Simulation summary

amorphous InGaZnO4, O atom (bonded to 1 In, 2 Ga and 1 Zn; 3.33 Å from the defect) at an O vacancy holding one H (charge -1; as H on metal; the missing O was bonded to 3 In and 1 Ga; nearest metals In at 1.6 Å, In at 1.8 Å, In at 2.2 Å, Zn at 3.5 Å and Ga at 3.6 Å) by HSE06 on r2SCAN geometries (remark: such values missed their lab check; a learned potential made the glass; metals trap two of the electrons, and in HSE06 such forms are almost never as stable as charge +1) => ¹⁷O NMR quadrupolar coupling parameter C_Q 3.58 MHz
gas-phase reaction between MoO₂F₂ and H₂ yielding the addition product MoH(O)(OH)F₂ by transition-state theory with Eckart tunneling on r2SCAN-D4//ωB97X-D3(BJ) (remark: not checked against measurements; may be far slower at low pressure) => log10(k∞/cm³ molecule⁻¹ s⁻¹) at 100 °C -31.9, log10(k∞/cm³ molecule⁻¹ s⁻¹) at 200 °C -27.9, log10(k∞/cm³ molecule⁻¹ s⁻¹) at 300 °C -25.2, log10(k∞/cm³ molecule⁻¹ s⁻¹) at 400 °C -23.2